Crystal, Symmetry, Theory, Result
Ti12CoZn3, P4/mmm, r²SCAN, atomic volume 15.9 Å³ per atom
KTl3(SeO3)2, P-3m1, r²SCAN, atomic volume 20.2 Å³ per atom
C8H12O2, P21, HSE06, computed minimum direct band gap 4.71 eV; bandgap calculated with spin–orbit coupling (SOC) 4.66 eV
Sr2Ni4GeSb3, P-4m2, r²SCAN, imaginary part of the dielectric constant due to interband transitions at 3 eV 6.8; imaginary part of the dielectric constant due to interband transitions at 5 eV 7.2
YAg3Ni4O12, Im-3, r2SCAN+U, R(450 nm) 32 %; R(550 nm) 30 %; R(633 nm) 28 %; R(650 nm) 28 %
La3Mn2Si2N3, I4/mmm, r²SCAN, occupation n_3p per Si atom 2.6; band center ε_3p − E_F of occupied Si states -3.29 eV; occupation n_2p per N atom 4.0; band center ε_2p − E_F of occupied N states -2.99 eV
RaCo2(PO4)2·H2O, C2, HSE06, computed minimum direct band gap 4.99 eV; bandgap calculated with spin–orbit coupling (SOC) 4.96 eV
Sr4N2Se, Cmcm, r²SCAN, elastic tensor component C44 29.3 GPa; elastic tensor component C55 25.1 GPa; elastic tensor component C66 25.9 GPa
YCoZn, C2/m, r²SCAN, elastic tensor component C11 107 GPa; elastic tensor component C12 68.2 GPa; elastic tensor component C13 61.3 GPa; elastic tensor component C22 136 GPa; elastic tensor component C23 69.8 GPa; elastic tensor component C33 132 GPa
Cu2Ag3, P4/nmm, r²SCAN, computed band gap 0.00 eV
YCd3P3, P6_3/mmc, r²SCAN, Bader volume averaged over Y sites 15.5 Å3; Bader volume averaged over Cd sites 21.2 Å3; Bader volume averaged over P sites 27.8 Å3
Sc3CoRu2Sn3, P-62m, r²SCAN, magnitude of the Co quadrupole coupling constant 124 MHz; maximum cobalt nuclear quadrupole resonance (NQR) frequency 26.6 MHz; V_zz at the Ru nucleus 7.25 ×10²¹ V/m²; ruthenium electric field gradient (EFG) asymmetry parameter 0.00; magnitude of the Ru quadrupole coupling constant 80.6 MHz; maximum ruthenium nuclear quadrupole resonance (NQR) frequency 24.2 MHz
Sc3RhGa3Sn2, P-62m, r²SCAN, unscreened free-carrier plasma energy ħω_p 2.97 eV; lowest bulk plasmon energy 14.75 eV; percentage of solar radiation absorbed by an opaque slab 49 %; visible transmittance T_vis at a film thickness of 10 nm 21 %; energy width ΔE of the hyperbolic window 0.00 eV; average interband dielectric loss factor ε″ over the 800–2500 nm band 17
ScGa, I4_1/amd, r²SCAN, ΔE_f -0.68 eV per atom
YAgS2, R-3m, r2SCAN+rVV10 shifted to the HSE06 gap, photon energy at which the direct absorption coefficient reaches 1 μm⁻¹ 3.79 eV; computed absorption onset relative to the band gap 0.69 eV; photon energy at which the direct absorption coefficient reaches 10 μm⁻¹ 3.89 eV; α_direct at λ = 589 nm 0.00 per μm; photovoltaic efficiency limit of a 0.5 μm film from direct optical transitions 0.3 %
SrCr2O4, Pnma, r2SCAN+U, ΔE_f -2.62 eV per atom
La6Ru2RhAu, R3, r²SCAN, density of states at the Fermi level 0.55 per eV per atom
Sc2BC2, I4/mmm, r²SCAN, lightness in the CIE L*a*b* color space 68; a* -5; b* (CIELAB color) 9; chroma in the CIE L*a*b* colour space 10
MgAu6, P4/mmm, r²SCAN, Au–Au nearest-neighbor distance 2.82 Å; distance between the nearest magnesium and gold atoms 2.84 Å
NaPd4P2, Cmmm, r²SCAN, V_zz at the Na nucleus -0.79 ×10²¹ V/m²; sodium electric field gradient (EFG) asymmetry parameter 0.22; magnitude of the Na quadrupole coupling constant 1.98 MHz; maximum sodium nuclear quadrupole resonance (NQR) frequency 0.995 MHz; V_zz at the P nucleus 3.82 ×10²¹ V/m²; phosphorus electric field gradient (EFG) asymmetry parameter 0.17
Cs2VF4, I4/mmm, r2SCAN+U, magnitude of the V quadrupole coupling constant 3.48 MHz; maximum vanadium nuclear quadrupole resonance (NQR) frequency 0.746 MHz
C18H16N2O2, P-1, r2SCAN+rVV10, electron effective mass m_n* (density of states) 10 m0; electron effective density of states (Nc) at 300 K 8.5e+20 cm⁻³; energy separation between the two lowest conduction bands 0.00 eV; hole effective mass m_h* 20 m0; m_h* (DOS) 12 m0; N_v at 300 K 1e+21 cm⁻³
Cu2Zn, Cmcm, r²SCAN, ΔE_f -0.08 eV per atom
LaMgRu, Cmce, r²SCAN, occupation n_5d per La atom 2.4; band center ε_5d − E_F of occupied La states -2.12 eV; occupation n_4f per La atom 0.3; band center ε_4f − E_F of occupied La states -1.87 eV; occupation n_4d per Ru atom 7.6; band center ε_4d − E_F of occupied Ru states -2.29 eV